Simulation summary

* As2Ge2Mg in I41/amd: r2SCAN density 4.33 g/cm³, cohesive energy 3.27 eV/atom, states at Fermi level 0.134 per eV per atom
* ThAu2Al2 in I4/mmm: r2SCAN density 11.10 g/cm³, energy above competing phases 27 meV/atom, cohesive energy 4.72 eV/atom, states at Fermi level 0.39 per eV per atom
* LiBF4 in P21: r2SCAN density 2.50 g/cm³ [measured: LiBF4 (orthorhombic): density = 1.967 g/cm³]
* MgCu2Ge in Fm-3m: r2SCAN density 6.64 g/cm³, energy above competing phases 165 meV/atom, cohesive energy 3.34 eV/atom, states at Fermi level 0.20 per eV per atom
* schafarzikite-type MgO4Sb2: r²SCAN+rVV10 density 5.22 g/cm³, cohesive energy 4.64 eV/atom [measured: density = 5.09 g/cm³]
* FHSr in P4/nmm: r2SCAN density 4.18 g/cm³, cohesive energy 4.05 eV/atom
* ThZn2 in P6/mmm: r2SCAN density 9.37 g/cm³, energy above competing phases 22 meV/atom, cohesive energy 3.26 eV/atom, states at Fermi level 1.08 per eV per atom
* La4As3Te in R-3m: r2SCAN density 6.11 g/cm³, energy above competing phases 1 meV/atom, cohesive energy 5.21 eV/atom, states at Fermi level 0.28 per eV per atom